Computed values

PBEsol on r2SCAN+rVV10 geometries gives a substrate-free alpha-Ga2O3 film (R-3c corundum) with (0001) orientation and 4 layers of cations (indexed on a 5.0 × 5.0 × 13.4 Å cell, bare) (remark: not checked against measurements) a surface energy (mean of both faces) of 1.1 J/m2, an energy relative to the bulk β (C2/m) phase of 398.6 meV per cation, an energy of the crystal that it was cut from relative to the bulk β (C2/m) phase of 24.7 meV per cation and a magnitude of the difference between its faces' vacuum levels of 0.00 eV.
r²SCAN predicts that tungsten (space group Im-3m, no. 229) (under a constant hydrostatic pressure of 4 GPa, in shear on (112) along [-1-11], other stresses relaxed, stress and strain counted from the hydrostatic state) has a distance between the W-W neighbours that the load stretches most (at 0% shear strain) of 3.154 Å, a distance between the W-W neighbours that the load stretches most (at 1.4% shear strain) of 3.174 Å, a distance between the W-W neighbours that the load stretches most (at 3.5% shear strain) of 3.206 Å, a distance between the W-W neighbours that the load stretches most (at 7% shear strain) of 3.262 Å, a distance between the W-W neighbours that the load stretches most (at 10.5% shear strain) of 3.322 Å and a distance between the W-W neighbours that the load stretches most (at 14% shear strain) of 3.383 Å.
r2SCAN-D4//ωB97X-D3(BJ) predicts that the gas-phase dissociative ionization e⁻ + AlMe(AsH3) → AlMe + AsH3⁺ + 2 e⁻ (remark: not checked against measurements) has a thermochemical threshold energy at 0 K of 9.82 eV.
ωB97M-V//r2SCAN+rVV10 gives the reaction [CHO2]* + HfCp(NMe2)3 → NMe2* + [CHO2]Hf(C5H5)(NMe2)2 (HfCp(NMe2)3 = (cyclopentadienyl)tris(dimethylamido)hafnium) at a full inhibitor layer of HCOOH (bound by HCOOH + OH* → CHO2* + H2O; 4.1 per nm²) on amorphous SiO2 with 4.1 OH/nm² (1.45 nm² cell) (remark: not checked against measurements; one patch of a glass that a learned potential made; the slab has a lower form) a transition-state energy (relative to the separated reactants) of 0.53 eV, an activation barrier (from the adsorbed state) of 1.25 eV, a reaction energy (from the separated reactants to the adsorbed products) of -0.47 eV and a reaction energy (from the separated reactants to the separated products) of -0.69 eV.
LAK on r2SCAN geometries gives an O atom (neighbours Ga at 1.87 Å (which has 4 O), Ga at 1.91 Å (4 O), Ga at 1.98 Å (4 O); H at 2.28 Å; 2.28 Å from the defect) at interstitial H (charge 0; as H on metal; nearest metals Ga at 2.1 Å, Ga at 2.5 Å, In at 2.5 Å, Ga at 2.6 Å and Ga at 3.1 Å) in a-In-Ga-O (cation ratio In:Ga = 1:2) (remark: a learned potential made the glass; this form is never the stable one in HSE06) a net s spin on the atom (in its PAW sphere) of 0.004 electrons and a net p spin on the atom (in its PAW sphere) of 0.064 electrons.
r²SCAN predicts that the Σ3 (77-5)/(-1 -1 11)[1-10] asymmetric tilt grain boundary in fcc Rh has a radius of the largest interstitial hole, to the nearest nucleus of 2.05 Å.
DD-RSH-CAM predicts that substitutional ruthenium on the indium site (RuIn) in c-indium oxide (on the 8a site with 6 O neighbours at a mean 2.18 Å) (remark: a further charge may be stable) has a lowest stable charge of 0.00 e.
r²SCAN predicts that substitutional indium on the hafnium site (InHf) in HZO (space group P-1, no. 2) (an ordered alloy) has a unpaired electrons (charge +1) of 0.0, a unpaired electrons (charge 0) of 1 and a unpaired electrons (charge -1) of 0.0.
RPBE-D3//r2SCAN+rVV10 predicts that a freestanding MoS2 monolayer with adsorbed PH3 (coverage 0.72 per nm², intact) (remark: not checked against measurements) has an adsorption energy (negative if bound) of -0.20 eV.
r2SCAN+rVV10 predicts that Hf0.5Zr0.5O2 in the tetragonal P42/nmc phase with 12.5% indium and 12.5% tantalum substitution on the cation sublattice (stress-free, one quasi-random Hf12Zr12In4Ta4O64 cell) (remark: this method missed its lab check; the tetragonal cell is distorted, and is tetragonal only on average; linear only in small fields) has a mean static permittivity (at fixed strain) of 59.9, a lowest principal static permittivity (at fixed strain) of 18.8, a middle principal static permittivity (at fixed strain) of 67.0 and a highest principal static permittivity (at fixed strain) of 93.9.
r²SCAN predicts that interstitial O in non-crystalline InGaZnO4 (at a site where it rests at charge 0 as a peroxide ion, with O bonded to Ga at 1.96 Å, Zn at 2.07 Å, In at 2.38 Å, and O bonded to Ga at 2.05 Å, Ga at 2.12 Å, In at 2.38 Å) (remark: a learned potential made the glass; not checked against measurements, and a related check on crystals missed; the RPA puts such levels lower in energy; one site in one model; includes a lasting rearrangement of the glass) has a transition level below conduction band (0/-2) of 0.92 eV.
harmonic transition-state theory on r2SCAN+rVV10//rev-vdW-DF2 gives BBB(ads) → B2(ads) + B(ads) on Si-terminated tetragonal WSi2(112) (remark: the same calculation in rev-vdW-DF2 missed its lab check on barriers; the surface itself rearranges; a lower path, on which other bonds change too, may exist; only an estimate, as no saddle converged) a log10 of the forward rate constant in s⁻¹ (200 °C) of 0.3, a log10 of the forward rate constant in s⁻¹ (300 °C) of 2.5 and a log10 of the forward rate constant in s⁻¹ (400 °C) of 4.0.
LAK + Landauer transport predicts that P substituting for Al at the Σ11 (113)[1-10] symmetric tilt grain boundary in L12 Al3Sc (0.9 solute atoms per nm²) (remark: the same calculation in r2SCAN missed its lab check on pure metals' clean boundaries; may not be converged) has a specific resistance added to the clean boundary's of -0.070 fΩ m², a specific resistance of 1.71 fΩ m², a mean electron reflection probability of 49.3 % and a Landauer conductance per area of 0.2893 ×10¹⁵ S/m².
CCSD(T)//ωB97X-D3(BJ) predicts that gaseous CuO2 (name: copper dioxide) (remark: not checked against measurements) has an anion vertical detachment energy of 3.54 eV.
HSE06 gives an H-occupied O vacancy in amorphous In-Ga oxide with In:Ga = 2:1 (remark: a learned potential made the glass; not checked against measurements; the RPA puts such levels lower in energy; leaves out sites that trap nothing; some of its traps are shallow in r2SCAN, and may ionise in a larger cell) a standard deviation over sites of the transition level (+1/-1) of 0.25 eV and a standard deviation over sites of the transition level (+1/-1, after any downhill hop at each charge) of 0.26 eV.
harmonic transition-state theory on rev-vdW-DF2 gives the reaction SiN(CH3)2* → N(CH3)2* + Si* on Si-terminated IrSi(011) (axes b < a < c) (remark: this method missed its lab check on barriers) a log10 of the forward rate constant in s⁻¹ (200 °C) of 11.1, a log10 of the forward rate constant in s⁻¹ (300 °C) of 11.5, a log10 of the forward rate constant in s⁻¹ (400 °C) of 11.8 and a log10 of the backward rate constant in s⁻¹ (300 °C, per site at unit coverages) of 10.9.
r²SCAN gives NP-LaPtSn (r2SCAN structure, axes b < a < c) a product ρλ of resistivity and mean free path (constant mean free path, along a) of 28.9 ×10⁻¹⁶ Ω m², a product ρλ of resistivity and mean free path (constant mean free path, along b) of 13.2 ×10⁻¹⁶ Ω m², a product ρλ of resistivity and mean free path (constant mean free path, along c) of 28.3 ×10⁻¹⁶ Ω m² and a product ρλ of resistivity and mean free path (constant mean free path, from the conductivity's mean over directions) of 20.6 ×10⁻¹⁶ Ω m².
scalar-relativistic LDA predicts that an isolated pair of neutral Fe and Mo atoms (lowest electronic state found, head-on collision, by centre-of-mass energy) (remark: not checked against measurements) has a distance of closest approach (at 1 eV) of 1.466 Å, a distance of closest approach (at 3 eV) of 1.425 Å, a distance of closest approach (at 10 eV) of 1.330 Å, a distance of closest approach (at 30 eV) of 1.189 Å, a distance of closest approach (at 100 eV) of 0.987 Å and a distance of closest approach (at 300 eV) of 0.792 Å.
r2SCAN+rVV10 predicts that a short-circuited RuAl/PbTiO3/RuAl (001) heterostructure with Ru-terminated RuAl and with PbTiO3 in the tetragonal P4mm phase (17 cation planes thick, ending in PbO, CsCl-type RuAl strained to fit the film, abrupt single-domain model, at the interface that the polarization points away from) (remark: not checked against measurements; the electrode is strained by up to 8.0%) has a distance from the film's outermost cations to the electrode's first plane of 2.54 Å, a buckling of the electrode's first plane of 0.38 Å, a Bader charge of the nearer half of the electrode of 2.19 e/nm², a mean Bader charge of the film's outermost O of -1.07 e and a greatest height of the film's O beyond its outermost cations of 0.49 Å.
r2SCAN-D4//ωB97X-D3(BJ) gives the gas-phase dissociative ionization e⁻ + MoO2MeCl → MoO2Me⁺ + Cl + 2 e⁻ (remark: not checked against measurements) a thermochemical threshold energy at 0 K of 13.15 eV.
HSE06 on r2SCAN+rVV10 geometries predicts that Ce dopant on the Zr site at the 180° (010) domain wall in orthorhombic Pca2_1 ZrO2 (with the tetragonal pattern kept and the polar layers in register, charge 0, defect at (0, 0, 0) of the non-polar parent's cell, one defect per 54 Å² of wall) (remark: not checked against measurements) has a binding energy to the wall (positive if they attract) of 0.242 eV and a size of its energy difference between the two domains of 0.004 eV.
r2SCAN+rVV10 predicts that P42/nmc ZrO2 containing 1.56% uncompensated V_O per O site (clamped to the polar phase's (111) plane at +2% biaxial strain, in its own lowest orientation, Zr32O63 cell) (remark: not checked against measurements) has a mean optical permittivity of 5.25.
rev-vdW-DF2//r2SCAN+rVV10 predicts that HfCl4 adsorbed on a full inhibitor layer of acetylacetone (enol) (bound by Hacac → C5H7O2* + ½ H2; 2.7 per nm²), less one molecule per cell, on clean (111) facet of Cu (1.48 nm² cell) (remark: not checked against measurements; its electronic state is in doubt; the inhibitors move aside, over an unknown barrier) has a molecular adsorption energy (negative if bound) of -1.89 eV.
r²SCAN gives interstitial hydrogen in amorphous indium gallium zinc oxide (In:Ga:Zn = 1:2:1) (charge 0, with H bonded to Zn at 1.78 Å, and 2.42 Å from the nearest O) (remark: a learned potential made the glass) a Bader charge of H of -0.07 e.